CsSrH2F (P4/mmm), at 1.5 GPa by LDA → lowest optical-branch frequency at the BZ center (negative for an imaginary mode) 26.32 cm⁻¹, average high-frequency dielectric constant 3.272, direction-averaged n(0) 1.809, birefringence Δn (n_e − n_o) -0.004
molybdenum diboride (P63/mmc) by r2SCAN → lowest optical-branch frequency at the BZ center (negative for an imaginary mode) 120.0 cm⁻¹
Cu3PSSe3 (Cm) by r2SCAN → lowest optical-branch frequency at the BZ center (negative for an imaginary mode) 57.41 cm⁻¹
Sr2Cu2ZrSe5 (C2/m) by PBEsol → lowest optical-branch frequency at the BZ center (negative for an imaginary mode) 47.56 cm⁻¹
AlF6La (R-3) by SevenNet-l3i5 (machine-learned potential) → lowest optical-branch frequency at the BZ center (negative for an imaginary mode) 59.16 cm⁻¹
Ru3V2Zr (P4/mmm) by PBEsol → lowest optical-branch frequency at the BZ center (negative for an imaginary mode) 91.50 cm⁻¹, phonon contribution to the basal-plane electrical resistivity at 300 K 36.65 uOhm cm, phonon-induced electrical resistivity in the c direction at 300 K 69.18 uOhm cm, e-ph coupling constant 0.790, electron mean free path at 300 K 3.353 nm
NiRhTi2 (P4/mmm), lattice fixed to that of Sc2RhNi by PBEsol → lowest optical-branch frequency at the BZ center (negative for an imaginary mode) 55.10 cm⁻¹
MgO6Zn5 (P31m) by PET-MAD-S 1.6+D3(BJ) (machine-learned potential) → lowest optical-branch frequency at the BZ center (negative for an imaginary mode) 98.15 cm⁻¹, mean κ_lat (T = 300 K) 30.61 W/m·K, lattice thermal conductivity perpendicular to the c axis at 300 K 28.49 W/m·K, c-axis component of the lattice thermal conductivity tensor at 300 K 34.85 W/m·K, average lattice thermal conductivity of the isotopically pure crystal at 300 K 33.69 W/m·K
Pt8Ag (I4/mmm), on the lattice of Pt8Cu by r2SCAN → lowest optical-branch frequency at the BZ center (negative for an imaginary mode) 101.5 cm⁻¹
AlGaTi (P-6m2) by LDA → lowest optical-branch frequency at the BZ center (negative for an imaginary mode) 88.66 cm⁻¹
SbSO (I4/mmm), +2% uniaxial strain along [110], other dimensions held by PBEsol → lowest optical-branch frequency at the BZ center (negative for an imaginary mode) -78.80 cm⁻¹
Cu5Ni (P2/m) by PET-OMat-S (machine-learned potential) → lowest optical-branch frequency at the BZ center (negative for an imaginary mode) 102.7 cm⁻¹